beta-H$_{2}$CdO$_{2}$, biaxially strained by +1% in the (0001) plane by PBE+D3(BJ) (remark: doubtful) => min. O–1NN distance 0.969 Å, longest center-to-vertex distance in the O coordination polyhedron 0.969 Å